DFT results

At the DFT-r2SCAN level, La2AlInO6 (space group R-3) (remark: without LO-TO splitting) shows a highest zone-center phonon of 705 cm⁻¹.